First-principles data

Calculations on AuIr2Ta2 (P4/mbm, no. 127) with SevenNet-l3i5 (machine-learned potential) yield a formation energy from the elements of -0.44 eV/atom.
With SCAN, we obtain for InVO4 (I41/a) a formation energy from the elements of -2.28 eV/atom.
Calculations on MoRu6Co3 (P3m1) with PET-OMat-S (machine-learned potential) yield a formation energy from the elements of 0.10 eV/atom.
With PET-OMat-S (machine-learned potential), we obtain for Ni3Pt5Co2 (C2/m, no. 12) a formation energy from the elements of -0.10 eV/atom.
With DFT (LDA), we obtain for Sr3Ta2TiO9 (P-3m1) a formation energy from the elements of -3.44 eV/atom.
With PET-OMat-S (machine-learned potential), we obtain for Nb4Ru4CN3 (I4mm) a formation energy from the elements of -0.48 eV/atom.
Calculations on a two-dimensional structure of Sn3NbS8 (P2/m, no. 10) (1 ML) with r2SCAN+D3(BJ) yield a formation energy from the elements of -0.64 eV/atom.
With PET-OMAD-S (machine-learned potential), we obtain for WMo2La3N6 (C2/m, no. 12) a formation energy from the elements of -0.95 eV/atom.
With MACE-MPA-0 (machine-learned potential), we obtain for Zn2Zr3O (P4132, no. 213) a formation energy from the elements of -1.03 eV/atom.
Calculations on MoPt2Se4STe (P1) with MACE-MPA-0 (machine-learned potential) (remark: doubtful: it includes the strain energy of another functional's geometry) yield a formation energy from the elements of -0.33 eV/atom.
With DFT-r2SCAN, we obtain for Zr2Hf4CO2 (C2/m, no. 12) a formation energy from the elements of -1.50 eV/atom.
With OFR2, we obtain for AgSi2As3 (Cc) (remark: doubtful: it includes the strain energy of another functional's geometry) a formation energy from the elements of 0.01 eV/atom.
Calculations on InMgCa (P4/nmm, no. 129) with DFT-HSE06 (remark: doubtful: it includes the strain energy of another functional's geometry) yield a formation energy from the elements of -0.36 eV/atom.
Calculations on BiAu2Pd2 (P4/mbm, no. 127) with DFT (LDA) (remark: doubtful: it includes the strain energy of another functional's geometry) yield a formation energy from the elements of -0.05 eV/atom.
With DFT-PBEsol, we obtain for ZnPdIrCa2 (Imm2, no. 44) a formation energy from the elements of -0.51 eV/atom.
With MACE-MPA-0 (machine-learned potential), we obtain for Co5Rh4 (I4/mmm, no. 139) a formation energy from the elements of 0.06 eV/atom.
Calculations on SnAgBa (P4/nmm, no. 129) with DFT-r2SCAN yield a formation energy from the elements of -0.51 eV/atom.
Calculations on Cu2ZnSiSe4 (copper zinc silicon selenide) (P1, no. 1) with DFT (LDA) (remark: doubtful: it includes the strain energy of another functional's geometry) yield a formation energy from the elements of -0.27 eV/atom.
Calculations on PtHg4Cu3 (Pmmm) with DFT-PBEsol yield a formation energy from the elements of 0.08 eV/atom.
With PET-OMat-S (machine-learned potential), we obtain for SnZn2Cu4GeSeS3Te4 (Cm, no. 8) a formation energy from the elements of -0.28 eV/atom.
Calculations on In3P2As (P63mc) with mBEEF (remark: doubtful: it includes the strain energy of another functional's geometry) yield a formation energy from the elements of -0.30 eV/atom.
With rev-vdW-DF2, we obtain for Pt8TeSe7 (R3m) a formation energy from the elements of -0.27 eV/atom.
Calculations on BiPd2Sr (Pna21, no. 33) with PET-OMAD-S (machine-learned potential) yield a formation energy from the elements of -0.63 eV/atom.
With rev-vdW-DF2, we obtain for W4SeS2Te5 (Cm, no. 8) a formation energy from the elements of -0.31 eV/atom.
With SCAN+rVV10, we obtain for Ta3Se4 (P63/m, no. 176) (remark: doubtful: it includes the strain energy of another functional's geometry) a formation energy from the elements of -0.74 eV/atom.
Calculations on Ba2GeBi2 (C2/m) with r2SCAN+SOC (remark: doubtful: it includes the strain energy of another functional's geometry) yield a formation energy from the elements of -0.80 eV/atom.
Calculations on Sn4SSe7 (Cm, no. 8) with r2SCAN+D3(BJ) yield a formation energy from the elements of -0.46 eV/atom.
Calculations on GaAuSe2 (I-42m, no. 121) with DFT-r2SCAN yield a formation energy from the elements of -0.42 eV/atom.
Calculations on Zn6Y2Ge3 (P-62m, no. 189) with PET-MAD-S 1.6 (machine-learned potential) yield a formation energy from the elements of -0.45 eV/atom.
With r2SCAN+D3(BJ), we obtain for TiZrHfS6 (Cm, no. 8) a formation energy from the elements of -1.77 eV/atom.
Calculations on Nb5TiGe3 (R3, no. 146) with DFT-PBEsol yield a formation energy from the elements of -0.06 eV/atom.
With r2SCAN+SOC, we obtain for TiAuAl (P-6m2) (remark: doubtful: it includes the strain energy of another functional's geometry) a formation energy from the elements of -0.54 eV/atom.